Computed values

Crystal & Symmetry & Method & ρ [g cm⁻³] & Energy relative to competing phases [meV/atom] & Cohesive energy (E_coh) [eV per atom] \\
\hline
Zn5Se4S & R3m & r2SCAN & 5.07 & 8 & 2.91 \\